Calculated properties

Formula, Symmetry, Theory, Remark, ΔH_f [eV atom⁻¹]
Mg2AgAlS4, I-42m, DFT (LDA), doubtful: it includes the strain energy of another functional's geometry, -1.18